Within DFT-PBEsol, TmNiGe (P63/mmc) is found to have a total magnetic moment per atom of 0.48 μB/atom. MnFe2Al3 (Cmmm) (under an applied pressure of 8 GPa) was studied in DFT (LDA), where its total magnetic moment per atom equals 0.47 μB/atom. CoAu2SnIn (P3m1) (AFM stacking of FM (0001) layers) was studied in DFT-r2SCAN, where its total magnetic moment per atom equals 0.00 μB/atom. Within SCAN, ZrMnGe (I4/mmm) is found to have a total magnetic moment per atom of 0.81 μB/atom.